formula  system  method  E_vac − E_CBM [eV]
quadruple perovskite SrCu3Sn4O12  (1 1 0) surface, top layer 2 O, then O, from the bulk band edges  r2SCAN meta-GGA  4.50